Calculated properties

## HfZrAlSi(111) surface (Amm2, no. 38)
DFT-PBEsol results
surface formation energy: 1.91 J/m^2

## ZnCoS2 (P-4m2), (201) surface
DFT-r2SCAN results
remark: may be polar
surface formation energy: 0.92 J/m^2